With DFT (PBE), we obtain for NiIr₃Ge₂Si₂ (space group No. 42) a mean interatomic distance between iridium and its 10 nearest neighbouring atoms of 2.709 Å.